[rev-vdW-DF2] H-terminated Si(110) (apart from the reaction site), band of the Si-H stretch of SiH bonded to three Si (one mode per cell) at the reacting site after the step SiH3* → SiH* + H2(g) (at two bonded surface atoms (Si-SiH3 and Si-H)), 1.3 nm² cell (remark: the product may have lower forms): harmonic frequency = 2087 cm⁻¹